Simulation summary

At the r²SCAN+rVV10 level, Pb₂MgF₆ (space group P-3, No. 147) shows a density of 7.73 g/cm³, an energy above competing phases of 36 meV/atom and a cohesive energy of 4.47 eV/atom.